DFT results

[r2SCAN+rVV10] Ag2V3S6Te [P-62m], (10-10) surface, 14.1 Å film: work function = 4.79 eV